According to transition-state theory on rev-vdW-DF2//r²SCAN+rVV10, the reaction Mo(CO)6 → Mo(CO)5* + CO at a full inhibitor layer of bis(dimethylamino)dimethylsilane (bound by SiMe2(NMe2)2 + H* → SiC4H12N* + C2H7N; 2.1 per nm²) on a-SiO₂ (4.1 OH/nm²) (in-plane cell area 1.45 nm², pressure of the gas 10 Pa) (remark: not checked against measurements; one patch of a glass that a learned potential made; the slab has a lower form; with estimated vibrations) has an activation energy for reaction out of the adsorbed state from the Arrhenius equation at 250 °C of 1.63 eV, a log10 of the surface reaction rate constant relative to the adsorbed state, k in s⁻¹, T = 250 °C of -3.1, a common logarithm of the rate coefficient for the reverse process (per second) at 250 °C of 10.0 and a lg of the reactive collision probability at the surface at 250 °C of -16.3.